Calculated properties

Crystal, System, Method, Remark, Initial-state oxygen 1s core-electron binding energy minus its mean value in the film without defects [eV], "Initial-state contribution to the O 1s binding energy shift, referenced to the same atom with no defect present [eV]"
a-InGaZnO4 model prepared by cooling at 3 K/ps, "O atom (bonded to 1 In, 1 Ga and 2 Zn; to 1 Ga and 2 Zn without the defect; 3.91 Å from the defect) at interstitial H (charge -1; as H on metal; nearest metals Zn at 1.7 Å, Ga at 1.8 Å, Ga at 3.0 Å, Zn at 3.3 Å and Ga at 3.3 Å)", r2SCAN meta-GGA, "not checked against measurements; a learned potential made the glass; usually not the lowest form at this charge; includes a lasting rearrangement of the glass; without the cell's charged background, about 0.2 eV higher per unit of positive charge; with the core hole its sign may differ", -0.30, -0.03